{"formula": "gaseous ZrOF", "case": "name: fluorooxozirconium", "xc": "ωB97M-V//ωB97X-D3(BJ)", "remark": "not checked against measurements", "vertical ionization energy [eV]": 7.20, "adiabatic ionization energy [eV]": 7.10, "vertical electron affinity [eV]": 1.44, "adiabatic electron affinity [eV]": 1.48, "anion vertical detachment energy [eV]": 1.52}
{"formula": "gaseous BaO", "case": "name: barium monoxide", "xc": "CCSD(T)//ωB97X-D3(BJ)", "remark": "not checked against measurements", "vertical ionization energy [eV]": 6.93, "adiabatic ionization energy [eV]": 6.69, "vertical electron affinity [eV]": 0.36, "adiabatic electron affinity [eV]": 0.42, "anion vertical detachment energy [eV]": 0.40}
{"formula": "gaseous Si(vinyl)3", "case": "name: trivinylsilicon", "xc": "r²SCAN-D4//ωB97X-D3(BJ)", "remark": "not checked against measurements", "vertical ionization energy [eV]": 6.82, "adiabatic ionization energy [eV]": 6.23, "vertical electron affinity [eV]": 0.88, "adiabatic electron affinity [eV]": 1.13, "anion vertical detachment energy [eV]": 1.76}
{"formula": "gaseous W(CO)4(OH2)", "case": "name: aquatetracarbonyltungsten", "xc": "ωB97M-V//ωB97X-D3(BJ)", "remark": "not checked against measurements", "vertical ionization energy [eV]": 7.35, "vertical electron affinity [eV]": 0.74, "adiabatic electron affinity [eV]": 1.19, "anion vertical detachment energy [eV]": 1.68}
{"formula": "gaseous HfOCl2", "case": "name: dichlorooxohafnium", "xc": "PBE0-D3(BJ)//ωB97X-D3(BJ)", "remark": "not checked against measurements", "vertical ionization energy [eV]": 10.79, "adiabatic ionization energy [eV]": 10.14, "vertical electron affinity [eV]": 2.12, "adiabatic electron affinity [eV]": 2.16, "anion vertical detachment energy [eV]": 2.33}
{"formula": "gaseous Al(NMe2)3", "case": "name: tris(dimethylamido)aluminium", "xc": "r²SCAN-D4//ωB97X-D3(BJ)", "remark": "this method's mean absolute error is over its lab check's limit", "vertical ionization energy [eV]": 7.12}
{"formula": "gaseous W(CO)2(PH3)", "case": "name: dicarbonyl(phosphine)tungsten", "xc": "ωB97M-V//ωB97X-D3(BJ)", "remark": "not checked against measurements", "vertical ionization energy [eV]": 7.12, "vertical electron affinity [eV]": 1.29, "adiabatic electron affinity [eV]": 1.36, "anion vertical detachment energy [eV]": 1.41}
{"formula": "gaseous SiH3(nBu)", "case": "name: butylsilane", "xc": "CCSD(T)//ωB97X-D3(BJ)", "remark": "not checked against measurements", "vertical ionization energy [eV]": 10.60, "adiabatic ionization energy [eV]": 9.59}
{"formula": "gaseous AlF3", "case": "name: aluminium trifluoride", "xc": "CCSD(T)//ωB97X-D3(BJ)", "vertical ionization energy [eV]": 15.48, "adiabatic ionization energy [eV]": 14.57}
{"formula": "gaseous RuH2(CO)", "case": "name: carbonyldihydridoruthenium", "xc": "CCSD(T)//ωB97X-D3(BJ)", "remark": "not checked against measurements", "vertical ionization energy [eV]": 8.66, "vertical electron affinity [eV]": 0.58, "adiabatic electron affinity [eV]": 1.06, "anion vertical detachment energy [eV]": 2.47}
{"formula": "gaseous CHBr", "case": "name: bromomethylene", "xc": "CCSD(T)//ωB97X-D3(BJ)", "remark": "a ground state's spin is unsure; spin-contaminated", "vertical ionization energy [eV]": 9.45, "adiabatic ionization energy [eV]": 8.94}
{"formula": "gaseous AlCpH", "case": "name: (cyclopentadienyl)hydridoaluminium", "xc": "CCSD(T)//ωB97X-D3(BJ)", "remark": "not checked against measurements", "vertical ionization energy [eV]": 6.43, "adiabatic ionization energy [eV]": 5.35, "vertical electron affinity [eV]": 0.33, "adiabatic electron affinity (the anion is rearranged) [eV]": 1.21, "anion vertical detachment energy (the anion is rearranged) [eV]": 2.09}